Computed values

alpha-Ti in P63/mmc by DFT-LDA → density of electronic states g(E) within roughly 0.2 eV on either side of the Fermi level 1.060 states/eV per atom, ⟨v$_{F}$⟩ 2.563 10⁵ m/s